Calculated properties

formula  case  measured  functional  electron affinity [eV]
baddeleyite-type hafnium dioxide(001)  5.2 Å thin film  HfO2 (phase not stated): electron affinity 2.7 eV  GGA-PBE  2.88